Computed values

When NaCu3TiTe4 (P-43m, no. 215) is calculated with r²SCAN+rVV10, the principal EFG component V_zz at the Na site is 0.00 ×10²¹ V/m², the principal EFG component V_zz at the Cu site is -1.03 ×10²¹ V/m², the EFG asymmetry parameter η at the Cu site is 0.00, the unsigned quadrupole coupling constant (QCC) of Cu is 5.49 MHz, the Cu NQR frequency ν_NQR (highest line) is 2.74 MHz and the principal EFG component V_zz at the Ti site is 0.00 ×10²¹ V/m².

When V5Ru6Pt (Immm) is calculated with DFT-r2SCAN, the absorption cross section per particle volume (C_abs/V) for a small sphere immersed in water, 400 to 700 nm is 6.0 μm²/μm³ and the absorption cross section per particle volume (C_abs/V) for a small sphere immersed in water, 700 to 1350 nm is 2.4 μm²/μm³.

When LaIrGaN (P4/nmm, no. 129) is calculated with DFT-r2SCAN, the unsigned quadrupole coupling constant (QCC) of Ga is 19.0 MHz, the Ga NQR frequency ν_NQR (highest line) is 9.48 MHz, the principal EFG component V_zz at the N site is 0.69 ×10²¹ V/m², the EFG asymmetry parameter η at the N site is 0.00, the unsigned quadrupole coupling constant (QCC) of N is 0.340 MHz and the N NQR frequency ν_NQR (highest line) is 0.255 MHz.

We ran DFT-r2SCAN on LaCu4Sb3 (P4/mmm, no. 123) and found that its electronic density of states at the Fermi level N(E_F) is 0.19 per eV per atom.

When chromium(III) selenide (C2/m, no. 12) is calculated with DFT-HSE06, the calculated bandgap is 0.0 eV.

When χ-phase Mo5Re24 is calculated with DFT-r2SCAN, the G is 95.6 GPa, the modulus of elasticity in tension is 263 GPa, the Poisson's ratio is 0.38, the density is 18.7 g/cm³, the B is 360 GPa and the A_U is 0.21.

We ran r²SCAN+rVV10 on Ag2In2SiSe6 (Cc, no. 9) and found that its band-gap shift per unit pressure is -16.6 meV/GPa, its calculated volumetric deformation potential of the energy gap is 0.60 eV, its calculated volume deformation potential of the minimum direct band gap is 0.60 eV and its B is 36.5 GPa.

We ran r²SCAN+rVV10 on Fr3OAt (P6_3/mmc, no. 194) and found that its mean Fr Bader volume is 43.6 Å^3, its mean O Bader volume is 17.9 Å^3 and its mean At Bader volume is 64.1 Å^3.

We ran DFT-r2SCAN on HfCoRu2B (P4/mmm, no. 123) and found that its ε_2^inter(0.5 eV) is 28, its ε_2^inter(0.75 eV) is 28, its ε_2^inter(1 eV) is 18, its ε_2^inter(1.25 eV) is 17, its ε_2^inter(1.5 eV) is 17 and its ε_2^inter(2 eV) is 18.

We ran r²SCAN+rVV10 on Cs2TlPaS4 (P2/m, no. 10) and found that its elastic modulus c46 is 5.4 GPa.

When ordered Hf0.5Ti0.5Fe2 (F-43m, no. 216) is calculated with DFT-r2SCAN (remark: metallic, and in good metals electrons carry most of the heat), the bulk-to-shear modulus ratio is 1.62, the longitudinal sound velocity is 5.54 km/s, the transverse speed of sound is 3.22 km/s, the Debye-averaged speed of sound is 3.58 km/s, the Debye characteristic temperature is 443 K and the κ_ph,min is 1.2 W/(m K).

We ran r²SCAN+rVV10 on Na2Cu2TiTe4 (C2/m, no. 12) and found that its electronic density of states at the Fermi level N(E_F) is 0.14 per eV per atom.